Calculated properties

In6NAs5 (space group P3m1, trigonal), neutral As(In) center (site 6 of 6), 36-atom host supercell, chemical potentials taken from the elemental phases by SOGGA => E_f 1.34 eV
Rb2KTeH (space group P4/mmm, tetragonal), neutral K(i) center, 40-atom host supercell, chemical potentials taken from the elemental phases by HSE06 (remark: doubtful: it includes the strain energy of another functional's geometry) => E_f 2.84 eV
TaWS2Se2, neutral S vacancy (next to 2 Ta and 1 W) in a sheet, 36-atom cell, from the pure elements by PBEsol => E_f 3.01 eV
K3Au3As2 (space group R-3m, rhombohedral), neutral v(K) center (14-fold site), 32-atom host supercell, chemical potentials taken from the elemental phases by optB88-vdW (remark: doubtful: it includes the strain energy of another functional's geometry) => E_f 2.10 eV
Fe15Si (space group Pm-3m, cubic), neutral v(Fe) center (site 1 of 4), in the iron-rich limit, using a cell of 32 atoms by PBEsol => E_f 2.39 eV
RuWO5 (space group Pmma, orthorhombic), neutral F(i) center, 28-atom host supercell, chemical potentials taken from the elemental phases by PBEsol => E_f -0.29 eV
W2RuCuAl4 (space group Pmm2, orthorhombic), neutral Cu(Al) center (next to 8 Al and 4 W), 32-atom host supercell, chemical potentials taken from the elemental phases by PET-OMAD-S (machine-learned potential) => E_f 0.84 eV
Ta2Nb2W7Mo (space group P3m1), neutral Nb vacancy (14-fold site), 36-atom cell, from the pure elements by r2SCAN+SOC (remark: doubtful: it includes the strain energy of another functional's geometry) => E_f 4.45 eV
In5AlAs6 (space group P-1, triclinic), neutral As(Al) center, 48-atom host supercell, chemical potentials taken from the elemental phases by HSE06 (remark: doubtful: it includes the strain energy of another functional's geometry) => E_f 0.85 eV
ScPd7P2 (space group I4/mmm, tetragonal), neutral v(P) center, 30-atom host supercell, chemical potentials taken from the elemental phases by r2SCAN => E_f 1.75 eV
SbSBr (space group Pnma, orthorhombic), neutral S(Sb) center, 24-atom host supercell, chemical potentials taken from the elemental phases by r2SCAN+D3(BJ)-ATM (remark: doubtful: it includes the strain energy of another functional's geometry) => E_f 2.17 eV
PtPdSi (space group Cm, monoclinic), neutral v(Pd) center (11-fold site), 27-atom host supercell, chemical potentials taken from the elemental phases by SevenNet-0 (machine-learned potential) (remark: doubtful: it relaxed to a cell whose proportions differ from the given one's by over 8%) => E_f 0.87 eV
Zr3Pd4Sb4 (space group P1), neutral Zr interstitial, 33-atom cell, from the pure elements by HSE06 (remark: doubtful: it includes the strain energy of another functional's geometry) => E_f -1.48 eV
Ta7Mo (space group P2/m, monoclinic), neutral Mo(Ta) center (site 2 of 4), in the tantalum-rich limit, using a cell of 32 atoms by PBEsol => E_f -0.08 eV
WMo3N2 (space group P-4m2, tetragonal), neutral v(Mo) center (site 2 of 3), 24-atom host supercell, chemical potentials taken from the elemental phases by MACE-MPA-0 (machine-learned potential) => E_f 1.17 eV
CaF2 (space group P-62m, hexagonal), neutral v(Ca) center (site 1 of 2), in the fluorine-rich limit, using a cell of 27 atoms by r2SCAN => E_f 2.41 eV
In2Ga3Al2Sb7 (space group Imm2, orthorhombic), neutral Al(Sb) center (site 5 of 7), 28-atom host supercell, chemical potentials taken from the elemental phases by r2SCAN (remark: doubtful) => E_f 1.75 eV
BiSb3SeTe5, neutral Bi(Te) center (site 3 of 5) in a sheet, 20-atom host supercell, chemical potentials taken from the elemental phases by PET-OMAD-S+D3(BJ) (machine-learned potential) => E_f 1.06 eV
Cr2FeGaN (space group P4/mmm, tetragonal), neutral Fe(Cr) center, 30-atom host supercell, chemical potentials taken from the elemental phases by PBEsol (remark: doubtful) => E_f 0.12 eV
Hf3GeO8 (space group P2/m), neutral Ge-on-Hf antisite (site 2 of 2), 24-atom cell, from the pure elements by PBEsol => E_f 5.98 eV
Ta5VCN5 (space group P3m1, trigonal), neutral C(N) center (site 1 of 5), 48-atom host supercell, chemical potentials taken from the elemental phases by OFR2 (remark: doubtful: it includes the strain energy of another functional's geometry) => E_f 1.91 eV
TaMo2SnS8 (space group P-6m2, hexagonal), neutral v(S) center (site 4 of 4), 36-atom host supercell, chemical potentials taken from the elemental phases by rev-vdW-DF2 => E_f 3.11 eV
Cu7GaAl4 (space group P-1, triclinic), neutral v(Cu) center (next to 5 Al, 6 Cu and 1 Ga), 24-atom host supercell, chemical potentials taken from the elemental phases by HSE06 (remark: doubtful: it includes the strain energy of another functional's geometry) => E_f 0.86 eV
Ag12InAl3 (space group P4/mmm), neutral Ag vacancy (site 1 of 5), 32-atom cell, from the pure elements by TM (remark: doubtful: it includes the strain energy of another functional's geometry) => E_f 0.95 eV
Ti6PtTe2 (space group P-62m, hexagonal), neutral Pt(Te) center, 27-atom host supercell, chemical potentials taken from the elemental phases by PBEsol => E_f 0.04 eV
TiPdCuIn (space group F-43m, cubic), neutral In(Cu) center, 32-atom host supercell, chemical potentials taken from the elemental phases by r2SCAN => E_f 0.68 eV
CuInAl4O8 (space group F-43m, cubic), neutral v(O) center (next to 3 Al and 1 Cu), 28-atom host supercell, chemical potentials taken from the elemental phases by SevenNet-l3i5 (machine-learned potential) => E_f 5.15 eV
InGa5Al2P8 (space group Pm, monoclinic), neutral v(Ga) center (site 3 of 5), 32-atom host supercell, chemical potentials taken from the elemental phases by TM (remark: doubtful: it includes the strain energy of another functional's geometry) => E_f 4.19 eV
Lu5Rh3 (space group P63/mcm, hexagonal), neutral Rh(Lu) center (8-fold site), in the rhodium-rich limit, using a cell of 32 atoms by HSE06 (remark: doubtful: it includes the strain energy of another functional's geometry) => E_f -1.89 eV
K2YSbS4 (space group P2/m, monoclinic), neutral Sb(S) center (next to 2 Sb and 1 Y), 32-atom host supercell, chemical potentials taken from the elemental phases by r2SCAN+D3(BJ) => E_f 3.14 eV
Sc4Pt2AgCu (space group R-3m, rhombohedral), neutral Cu(Ag) center, 32-atom host supercell, chemical potentials taken from the elemental phases by MACE-MPA-0 (machine-learned potential) => E_f -0.06 eV
CeNiAs (space group P-6m2, hexagonal), neutral v(Ce) center, 24-atom host supercell, chemical potentials taken from the elemental phases by HSE06 (remark: doubtful: it includes the strain energy of another functional's geometry) => E_f 5.33 eV